{"formula": "MFM capacitor at V = 0 (film: Pca21 Hf₀.₅Zr₀.₅O₂ (001), both electrodes: MoN (0001) with N termination)", "case": "single-domain ordered-alloy film of 8 cation layers, abrupt interfaces, NiAs-type MoN coherently strained to the film, cubic fluorite as the polarization reference", "xc": "PBEsol on r²SCAN+rVV10 geometries", "remark": "the same calculation in r2SCAN+rVV10 missed its lab check; the electrode is strained by up to 8.1%; an electrode reconstructed; includes any change in the interface's bonding", "switching-induced shift of the electron injection barrier (P away from minus toward the electrode) [eV]": -0.68}
{"formula": "short-circuited VN(111)/wz-Ga₀.₆₇Sc₀.₃₃N(0001)/VN(111) heterostructure with each electrode terminated by its V plane", "case": "8-cation-layer film, minority cations ordered in zigzag chains, rocksalt VN electrodes strained to the film lattice, monodomain", "xc": "r²SCAN+rVV10", "remark": "this method missed its lab check; an interface reacted; rough, as the potential in the film isn't linear; includes any change in the interface's bonding", "switching-induced shift of the electron injection barrier (P away from minus toward the electrode) [eV]": -0.04, "effective screening length λ [Å]": -0.002}
{"formula": "a shorted capacitor of polar (Pca21) ZrO2 (001) between RuAl(110) electrodes", "case": "8 cation planes thick, CsCl-type RuAl strained to fit the film, abrupt single-domain model, polarization counted from cubic fluorite", "xc": "PBEsol with a finer k-mesh on r²SCAN+rVV10 geometries", "remark": "the same calculation in r2SCAN+rVV10 missed its lab check; includes any change in the interface's bonding", "switching-induced shift of the electron injection barrier (P away from minus toward the electrode) [eV]": -0.39}
{"formula": "Pca2_1 Hf₀.₅Zr₀.₅O₂(111) ferroelectric capacitor with Pt(111) electrodes under short-circuit boundary conditions", "case": "6 cation planes thick, ordered alloy, fcc Pt strained to fit the film, abrupt single-domain model, polarization counted from cubic fluorite, with Ta in place of all the outermost cations and 1/2 O added for each outermost cation at its top interface, at the bottom electrode", "xc": "PBEsol with a finer k-mesh on r²SCAN+rVV10 geometries", "remark": "the same calculation in r2SCAN+rVV10 missed its lab check; an electrode reconstructed; includes any change in the interface's bonding", "switching-induced shift of the electron injection barrier (P away from minus toward the electrode) [eV]": -0.06}
{"formula": "polar Pca2_1 HfO₂(001) slab between two RuAl(110) electrodes held at the same potential", "case": "8 cation layers, mismatch taken up by straining the CsCl-type RuAl, abrupt interfaces, no domain walls, P = 0 taken at cubic fluorite", "xc": "PBEsol on r²SCAN+rVV10 geometries", "remark": "the same calculation in r2SCAN+rVV10 missed its lab check; includes any change in the interface's bonding", "switching-induced shift of the electron injection barrier (P away from minus toward the electrode) [eV]": -0.63}
{"formula": "a shorted capacitor of polar (Pca21) HfO2 (001) between Si-ended CoSi2(001) electrodes", "case": "8 cation planes thick, fluorite-type CoSi2 strained to fit the film, abrupt single-domain model, polarization counted from cubic fluorite", "xc": "PBEsol on r²SCAN+rVV10 geometries", "remark": "the same calculation in r2SCAN+rVV10 missed its lab check; the electrode is strained by up to 5.6%; includes any change in the interface's bonding", "switching-induced shift of the electron injection barrier (P away from minus toward the electrode) [eV]": 0.01}
{"formula": "ferroelectric t-BaTiO₃(001) (P4mm) between (001)-oriented platinum plates with no voltage across them", "case": "17 cation planes thick, ending in BaO, fcc Pt strained to fit the film, abrupt single-domain model, with Sr in place of all the outermost cations at its top interface, at the top electrode", "xc": "RPBE on r²SCAN+rVV10 geometries", "remark": "the same calculation in r2SCAN+rVV10 missed its lab check; includes any change in the interface's bonding", "switching-induced shift of the electron injection barrier (P away from minus toward the electrode) [eV]": 0.32}
{"formula": "short-circuited Pt(111)/wurtzite Al₀.₆₇Sc₀.₃₃N(0001)/Pt(111) capacitor", "case": "8 cation planes thick, ordered alloy with zigzag chains of the rarer cation, fcc Pt strained to fit the film, abrupt single-domain model, with Nb in place of the metal of the electrode's first plane at its top interface, at the bottom electrode", "xc": "TASK on r²SCAN+rVV10 geometries", "remark": "the same calculation in r2SCAN+rVV10 missed its lab check; an electrode reconstructed; includes any change in the interface's bonding", "switching-induced shift of the electron injection barrier (P away from minus toward the electrode) [eV]": -0.45}